Calculated properties

[DFT-r2SCAN] NbBi2YBa4O12 [#10]: net magnetic moment μ = 0.00 μB/atom
[r2SCAN+rVV10] PdO2 [#60]: net magnetic moment μ = 0.00 μB/atom
[DFT-r2SCAN] Mo5Nb6Hf [#164]: net magnetic moment μ = 0.00 μB/atom
[DFT-r2SCAN] Ba2Sc2SnS6 [P-1]: net magnetic moment μ = 0.00 μB/atom
[HSEsol] Al3BeAs3Se [#31]: net magnetic moment μ = 0.00 μB/atom
[DFT-HSE06] AlRuLiH6 [#146]: net magnetic moment μ = 0.00 μB/atom
[DFT-PBEsol] Sc2B2N [#166]: net magnetic moment μ = 0.00 μB/atom
[DFT-r2SCAN] NbZr3O3NS4 [#4]: net magnetic moment μ = 0.00 μB/atom
[HSEsol] Ag2Hg3Ga2S2Cl6 [P-1]: net magnetic moment μ = 0.00 μB/atom
[DFT-r2SCAN] La4NiTe4 [P-43m]: net magnetic moment μ = 0.00 μB/atom
[DFT-r2SCAN] PtScLiSi [#216]: net magnetic moment μ = 0.00 μB/atom
[r2SCANh] Ta3TiSr4O12 [#229]: net magnetic moment μ = 0.00 μB/atom
[r2SCANh] ZnBe4C5N10 [#131]: net magnetic moment μ = 0.00 μB/atom
[r2SCAN+rVV10] Sn2MgCaS4 [#166]: net magnetic moment μ = 0.00 μB/atom
[r2SCAN+rVV10] SnIn2ZnP4 [#111]: net magnetic moment μ = 0.00 μB/atom
[HSEsol] WBaNF5 [#4]: net magnetic moment μ = 0.00 μB/atom